At the r2SCAN+rVV10 level, the band of the antisymmetric Ga-C stretch of CH3 bonded to Ga (one mode per cell) at the reacting site after the step GaMe3 → GaMe2* + Me* on Ir(111) (clean) (in-plane cell area of 1.0 nm²) (remark: not checked against measurements; the product may have lower forms) shows an IR band intensity per simulation cell (electric field along the surface normal) of 0.1 km/mol.
According to GGA-PBEsol, the band of the umbrella of CH3 bonded to Si (one mode per cell) at the reacting site after the step SiH3CH3(g) → SiH2CH3* + H* (at neighbouring atoms of two dimers in one row (bare Ge and bare Ge)) on silicon (001) (clean, 2x1 reconstruction) (in-plane cell area of 2.4 nm²) (remark: not checked against measurements; the product may have lower forms) has an IR band intensity per simulation cell (electric field along the surface normal) of 1.7 km/mol.
According to GGA-PBEsol, the band of the C-H stretch of CH bonded to two C and Mo (the lower in wavenumber of 2 such; one mode per cell) at the reacting site after the step aniline → NHPh* + H* (aniline dissociates at a bond to H) on bare Mo(110) (1.1 nm² cell) (remark: not checked against measurements; the product may have lower forms) has an IR band intensity per simulation cell (electric field along the surface normal) of 0.0 km/mol.
According to r2SCAN+rVV10, the band of the Si-O stretch of OH bonded to Ru and Si (mixed with the Si-O stretch of OH bonded to Si; one mode per cell) at the reacting site before the step O-H* + O-Ru(C5H5)* → (O)2Ru* + CpH (earlier: RuCp2 binds at O-H and loses Cp as CpH) on amorphous SiO2 surface model (OH coverage = 4.1 nm⁻²) (in-plane cell area of 1.5 nm²) (remark: not checked against measurements; one small patch, and a learned potential made the glass) has an IR band intensity per simulation cell (electric field along the surface normal) of 15 km/mol.
According to GGA-PBEsol, the band of the skeletal bend at N bonded to two C, Ge and Hf (mixed with the skeletal bend at Ge bonded to three Ge and N; skeletal bend at CH2 bonded to C and N; the 3rd highest in wavenumber of 3 such; one mode per cell) at the reacting site after the step Hf(NEtMe)4 → Hf(NEtMe)3* + NEtMe* on bare buckled-dimer Ge(100)-p(2×2) surface (in-plane cell area of 1.3 nm²) (remark: not checked against measurements; another conformer than in r2SCAN+rVV10; the product may have lower forms) has an IR band intensity per simulation cell (electric field along the surface normal) of 0.4 km/mol.
According to rev-vdW-DF2, the band of the Hf-F stretch of F bonded to Hf and Mo (the higher in wavenumber of 2 such; 2 modes per cell) at the reacting site before the step O-MoF5* + H2O → O-MoF4(OH)* + HF (earlier: MoF6 binds at O-H and loses F as HF) on hydroxylated m-HfO2(-111) (2.3 terminal OH and 2.3 μ-OH per nm²) (in-plane cell area of 1.3 nm²) (remark: not checked against measurements; other bonds also changed, which the equation doesn't show; less sure, as it couples to atoms that were held) has an IR band intensity per simulation cell (electric field along the surface normal) of 46 km/mol.
At the r2SCAN+rVV10 level, the band of the N-H stretch of NH bonded to two Si (one mode per cell) at the reacting site after the step N-H* + HfCl4 → N-HfCl3* + HCl on β-Si3N4(0001) with surface densities of 6.0 nm⁻² for NH2 and 6.0 nm⁻² for NH (in-plane cell area of 1.5 nm²) (remark: not checked against measurements; the product may have lower forms) shows an IR band intensity per simulation cell (electric field along the surface normal) of 2.3 km/mol.
According to rev-vdW-DF2, the band of the antisymmetric deformation of CH3 bonded to Ru and Si (the lower in wavenumber of 2 such; 2 modes per cell) at the reacting site before the step Cl* + SiMe3* → SiMe3Cl (earlier: SiMe3Cl dissociates at its bond to Cl) on Ru(0001) (clean) (in-plane cell area of 1.0 nm²) (remark: not checked against measurements) has an IR band intensity per simulation cell (electric field along the surface normal) of 2.4 km/mol.